TiNiPt2AlGa in Pmm2, Pmm2-type order, 50% pairs of dissimilar atoms; MACE-MPA-0 (machine-learned potential); energy relative to the Pmm2 order with 0% unlike pairs -1.526 meV/atom
Nb2WReS8 in Pmm2, Pmm2-type order, 57% pairs of dissimilar atoms; SG4 (remark: doubtful: it includes the strain energy of another functional's geometry); energy relative to the Pmm2 order with 0% unlike pairs -108.7 meV/atom